First-principles data

- N2H4* → 2 NH2* step on Rh(111) bearing an adlayer of 9.9 CO/nm², A = 1.01 nm²: harmonic transition-state theory on r²SCAN+rVV10//rev-vdW-DF2 (remark: the same calculation in rev-vdW-DF2 missed its lab check on clean surfaces' barriers; the slab's lower magnetic state isn't used) base-10 logarithm of the forward reaction rate constant in s⁻¹ at 200 °C 0.1, base-10 logarithm of the forward reaction rate constant in s⁻¹ at 300 °C 2.5, base-10 logarithm of the forward reaction rate constant in s⁻¹ at 400 °C 4.2, log₁₀(k_−1/s⁻¹), reverse step, per site with θ = 1 for each reacting adsorbate, T = 300 °C -0.5
- the reaction AlH3(N(CH3)3)* → AlH3* + N(CH3)3* on Al/Cu-terminated θ-CuAl2(101): optB88-vdW//rev-vdW-DF2 (remark: the same calculation in rev-vdW-DF2 missed its lab check; a bond is so stretched that an adsorbate may be little more than its pieces; the barrier may be far too high, as the path may not begin at the reactant's lowest pose; it probably has a faster way to split) activation energy (Ea) relative to the adsorbed reactant state 0.62 eV
- 3C-SiC (F-43m), Mg on Si's site, 3C polytype, charge +1, spin 3/2, about Td symmetry, nucleus: C with 4 Si at 1.88 to 1.89 Å, 2.92 Å from the atom with the most spin, mean of 12 alike: DD-PBE0 on HSE06 geometries ¹³C Fermi contact term a 2.92 MHz, axial component b of the carbon-13 hyperfine tensor (A∥ = a + 2b) 2.01 MHz, integrated spin magnetization in the atom's Voronoi volume 0.053 electrons
- O vacancy near the o-Hf0.5Zr0.5O2(100)/a-Al2O3 interface, at a depth of 5.1 Å in amorphous Al2O3 from interface 2, 3-fold coordinated by Al: HISS (remark: one site in one model; a lower structure may be missing; the same calculation in HSE06 missed its lab check) spacing of the (q/q−1) and (q+1/q) charge transition levels, U_eff = ε(q/q−1) − ε(q+1/q), at q = +1 -0.15 eV
- reaction Si2H6* + I* → SiH3SiH2* + HI* on Si-terminated tetragonal MoSi2(112) precovered with 5.6 I per nm², A = 1.24 nm²: rev-vdW-DF2 (remark: the surface itself rearranges; the layer rearranges into a higher form than its reference, and a lower one may exist; the search may have missed a lower arrangement of the layer) dTS(Si-H), breaking bond 1.98 Å, H···I distance in the TS geometry (bond making) 1.89 Å, magnitude of the TS imaginary frequency with the slab atoms held fixed 441 cm-1, Q_ads^TS (Bader, net) -0.09 e, ZPE(TS) − ZPE(reactant state) -0.12 eV
- polar orthorhombic (Pca21) ZrO2 with Al on 6.25% of the cation sites and compensating vacancies on 1.56% of the O sites, with the dopants filling adjacent cation planes in turn, normal to the polar phase's b axis, Zr30Al2O63 cell at zero stress, coherent polarization reversal along the Pbcm pathway, O ions moving across the cation planes: DFT (r2SCAN) (remark: the same calculation in r2SCAN+rVV10 missed its lab check; real films switch at far lower fields) intrinsic coercive field from the maximum slope of the switching path, forward 14.5 MV/cm, intrinsic switching field from the maximum slope of the energy path, backward 17.9 MV/cm
- hafnium nitride (#225), K dopant on a Hf site: optB86b-vdW on r²SCAN geometries (remark: not checked against measurements) solution energy of K relative to bulk K and bulk Hf 3.84 eV
- ZB indium phosphide, C–C defect pair (C_P–C_P), charge +1, spin 1/2, about Cs symmetry, nucleus: In with 3 P at 2.56 to 2.63 Å and 1 In at 3.08 Å, 4.02 Å from the atom with the most spin: hybrid DFT (HSE06) (remark: this charge is never the stable one) integrated spin magnetization in the atom's Voronoi volume 0.069 electrons, PAW-sphere s spin population of the atom 0.018 electrons, spin-up minus spin-down p occupation in the atom's PAW sphere 0.036 electrons, d-orbital spin population in the atom's PAW sphere 0.011 electrons
- tantalum hemicarbide (#164), O bound to the Ta vacancy: r²SCAN+rVV10 on rescaled r²SCAN geometries (remark: not checked against measurements) log10 of the vacancy concentration per host atom required to trap 50% of the O at 100 °C -21.2, log10 of the vacancy concentration per host atom required to trap 50% of the O at 400 °C -12.1, log10 of the vacancy concentration per host atom required to trap 50% of the O at 800 °C -7.8
- initially bare (010) surface of α-MoO3 after O → 2 Cl exchange at 1.5 O sites per nm², reaction O(surface) + 2 HCl(g) → 2 Cl(surface) + H2O(g), cell area 1.29 nm²: RPBE//r²SCAN+rVV10 (remark: not checked against measurements; a rebuilt layer, which a real surface needn't reach; the slab may be too thin) mean differential reaction energy over the range from zero to this coverage 0.87 eV, incremental reaction energy, averaged from 0.8 per nm² up to this coverage 0.67 eV
- a-GaZnO (Ga:Zn = 1:1), O atom (bonded to 2 Ga and 1 Zn; 3.10 Å from the defect) at interstitial H (charge +1; as a hydroxyl; nearest metals Zn at 2.5 Å, Ga at 2.5 Å, Zn at 2.5 Å, Zn at 2.6 Å and Ga at 2.8 Å): DFT (r2SCAN) (remark: such values missed their lab check; a learned potential made the glass; includes a lasting rearrangement of the glass; the sign means little, as η is near 1) C_Q(¹⁷O) -4.49 MHz, η (EFG) 1
- amorphous 3:1:1 indium-gallium-zinc oxide, In atom (bonded to 5 O; 3.17 Å from the defect) at an O vacancy holding one H (charge -1; as H on metal; the missing O was bonded to 2 In, 1 Ga and 1 Zn; nearest metals Zn at 2.0 Å, Ga at 2.1 Å, In at 2.3 Å, In at 2.5 Å and In at 3.2 Å): LAK on r²SCAN geometries (remark: such values missed their lab check, which had only other elements; a learned potential made the glass; it may ionize in a larger cell; metals trap two of the electrons, and in HSE06 such forms are almost never as stable as charge +1) ¹¹⁵In NMR quadrupolar coupling parameter C_Q 264 MHz
- gaseous AlH(OtBu), name: (tert-butoxo)hydridoaluminium: binary-encounter-Bethe (BEB) theory on G0W0 levels//ωB97X-D3(BJ) (remark: this method missed its lab check) maximum total electron-impact ionization cross section 17.0 Å²
- Ir(Me-amd)(CO)2 adsorbed on Ir(111) precovered with 6.2 CH3 per nm², 1.61 nm² cell, Me-amd: N,N'-dimethylacetamidinate: r²SCAN+rVV10//rev-vdW-DF2 (remark: a rough estimate, and no saddle) ΔE_pen of the molecule through the layer, relative to the free gas-phase molecule -0.15 eV
- Sc-P co-doped m-Hf0.5Zr0.5O2 (P21/c), 6.25 cat% Sc and 6.25 cat% P, cell and ions relaxed to zero stress, single Hf14Zr14Sc2P2O64 SQS cell: r²SCAN+rVV10 mean static k value at fixed strain 18.5, lowest principal static dielectric constant at constant strain 15.8, intermediate principal value of the clamped static dielectric tensor 18.4, largest eigenvalue of the static dielectric tensor at fixed strain 21.3
- a-InGaO (In:Ga = 3:1), Ga atom (bonded to 6 O at 1.93 to 2.15 Å), pristine structure from quench run 5: LAK on r²SCAN geometries (remark: such values missed their lab check; a learned potential made the glass) ⁷¹Ga C_Q 9.8 MHz
- amorphous In-Zn oxide (In:Zn = 1:1), In atom (neighbours O at 2.09, 2.15, 2.18, 2.23 and 2.55 Å; H at 1.82 Å; nearest metal Zn at 2.80 Å; 1.82 Å from the defect) at an O vacancy with one H 3.4 Å away (charge -1; as H on metal; the missing O was bonded to 3 In and 1 Zn; the metals nearest to the vacant site are Zn at 1.6 Å, In at 1.9 Å, In at 1.9 Å, In at 2.8 Å and In at 3.4 Å): LAK on r²SCAN geometries (remark: such values missed their lab check, which had only other elements; a learned potential made the glass; it may ionize in a larger cell; metals trap two of the electrons, and in HSE06 such forms are almost never as stable as charge +1) ¹¹⁵In NMR quadrupolar coupling parameter C_Q -225 MHz, η (EFG) 0.59
- BaTiO3 (perovskite, 8 f.u. cell, 6 La in place of Ba, 6 Al in place of Ti), one quasi-random cell, stress-free, space group Ama2, pseudocubic axes a ≤ b ≤ c: PBEsol on r²SCAN+rVV10 geometries (remark: not checked against measurements) average Born effective charge of O along the a axis -2.64 e, mean O BEC along b -2.60 e, average Born effective charge of O along the c axis -2.60 e
- amorphous 3:2:1 indium-gallium-zinc oxide, O atom (bonded to 2 Ga and 1 Zn at 1.82 to 1.99 Å), pristine structure from quench run 8: LAK on r²SCAN geometries (remark: such values missed their lab check; a learned potential made the glass) C_Q(¹⁷O) 4.93 MHz
- HfO2:Sc (Pca2₁, 6.25% cation-site substitution, 1.56% of O sites vacant for charge balance), lattice-matched to the polar phase's (001) plane under -1% biaxial strain, own minimum-energy orientation, cation disorder from a single Hf30Sc2O63 SQS: DFT (LDA) (remark: not checked against measurements) relative energy with respect to the ferroelectric Pca2_1 film 0.0 meV per formula unit
- initially bare Al(111), then modified (added F: 10.9 per nm²), recoil ejection of F from the surface, kick along the outward normal to the F atom, which has 1 F-Al bond to the surface and is outermost, 0.83 nm² cell at 0 K: r²SCAN molecular dynamics (remark: not checked against measurements) residual outward Ek of escaped F (est., E_recoil = 8.906 eV) 1.00 eV, residual outward Ek of escaped F (est., E_recoil = 10.15 eV) 2.28 eV
- wurtzite zinc oxide, Li–Mg defect pair (Li_Zn–Mg_Zn), charge 0, spin 1/2, about Cs symmetry, nucleus: Zn with 4 O at 1.93 to 2.02 Å, 2.02 Å from the atom with the most spin: r²SCAN on HSE06 geometries (remark: the isotropic part lacks core polarization) ⁶⁷Zn isotropic hyperfine interaction A_iso -14.3 MHz, axial hyperfine parameter b(⁶⁷Zn) (where A∥ = a + 2b) 2.38 MHz
- 2H-aluminum nitride, Li–H defect pair (Li_Al–H_i), charge -1, C3v symmetry, local vibrational mode: the highest of 2, mainly a stretch of N-H: DFT (r2SCAN) deuterium isotopic shift Δν in the harmonic approximation (D substituted for the defect H) -975.1 cm-1, harmonic frequency ratio r = ω(H)/ω(D) for deuterium substitution of the defect's hydrogen 1.375, change in harmonic vibrational frequency upon ¹⁵N labeling of one ¹⁴N located 1.01 Å from the H of the defect -6.7 cm-1
- wurtzite GaN with Sr on 8.33% of the cation sites and Hf on 8.33% of the cation sites, stress-free, one quasi-random Ga40Sr4Hf4N48 cell, uniform polarization reversal through the layered hexagonal structure: DFT (r2SCAN) (remark: the same calculation in r2SCAN+rVV10 missed its lab check; real films switch at far lower fields) intrinsic coercive field from the maximum slope of the switching path, forward 34.7 MV/cm, intrinsic switching field from the maximum slope of the energy path, backward 31.3 MV/cm
- Pca2₁ ZrO2 with 12.5% Gd on cation sites and 6.25% F on anion sites, fully relaxed at zero stress, one Zr28Gd4O60F4 special quasirandom structure, uniform switching path that exchanges the polar and spacer layers: DFT (LDA) (remark: the same calculation in r2SCAN+rVV10 missed its lab check; real films switch at far lower fields) intrinsic coercive field from the maximum slope of the switching path, forward 12.6 MV/cm, intrinsic switching field from the maximum slope of the energy path, backward 4.8 MV/cm
- zinc-blende Ge0.5Si0.5 (#216), O dopant on a Ge site, charge state -1, 1 unpaired e⁻, O relaxed off-site like an interstitial next to a vacancy, ordered model, free-carrier scattering excluded, Nd = 1×10²⁰ cm⁻³: r²SCAN + T-matrix and Boltzmann transport (remark: this method missed its lab check on dopants that give free carriers; leaves out scattering by the defect's spin or reorientation; the real, disordered material conducts heat much less well) lattice thermal conductivity (T = 300 K, boundary mean free path Λb = 20 nm) 6.60 W m-1 K-1, lattice thermal conductivity (T = 300 K, boundary mean free path Λb = 100 nm) 11.6 W m-1 K-1, lattice thermal conductivity (T = 300 K, boundary mean free path Λb = 1000 nm) 18.4 W m-1 K-1
- a-GaZnO (Ga:Zn = 1:5), Zn atom (bonded to 4 O; 3.67 Å from the defect) at interstitial H (charge -1; as H on metal; nearest metals Zn at 1.8 Å, Zn at 1.8 Å, Zn at 2.6 Å, Zn at 2.8 Å and Zn at 2.8 Å): LAK on r²SCAN geometries (remark: such values missed their lab check; a learned potential made the glass; usually not the lowest form at this charge) nuclear quadrupole coupling constant C_Q of ⁶⁷Zn -18.5 MHz
- the reaction 2 Ni(CH2CHCH2)2(g) + 13/2 [AlH(CH3)2]2(g) → Ni2Al3(s) + 4 Al(CH2CHCH2)(CH3)2(g) + 6 Al(CH3)3(g) + 13/2 H2(g): CCSD(T) with measured sublimation enthalpies and rev-vdW-DF2's formation energy of the solid ΔHr at 298 K 0.02 eV
- the reactant complex of the gas-phase ligand exchange HfI4 + In(CH3)3 → Hf(CH3)I3 + In(CH3)2I, singlet: ωB97M-V//ωB97X-D3(BJ) (remark: not checked against measurements) relative enthalpy at 298 K (vs. separated reactants) -37.6 kJ/mol
- bare (100)-oriented copper surface, ordered monolayer of the phosphonic acid C11H26NO3P (R-PO(OH)2 → RPO3H* + ½ H2, R = 11-aminoundecyl): BEEF-vdW on rev-vdW-DF2 geometries (remark: this kind of calculation missed its lab check; at one density or more, a proton has passed between the heads, so the equation gives their average form) packing density with the lowest energy per molecule among 3.94, 4.51 and 5.26 4.51 molecules/nm²
- Ag interstitial in a-Si2N2O, total cell charge -1, mean over cells of the lowest-energy site: DFT (r2SCAN) (remark: this method missed its lab check; a learned potential made the glass; the guest binds to a flaw of the glass in some cells) d_min(Ag–X), X = any neighbouring atom 2.30 Å
- single Co adatom on the Mo(110) surface alloy with 25 at.% Ti in the outermost layer: RPBE (remark: the same calculation in r2SCAN+rVV10 missed its lab check on metal adatoms; functionals disagree on its spin; the added element's arrangement is assumed) Ead, free-atom reference (negative for exothermic adsorption) -3.986 eV